According to HSE06, thortveitite (Sc2Si2O7) [C2/m] has a calculated band gap of 6.42 eV.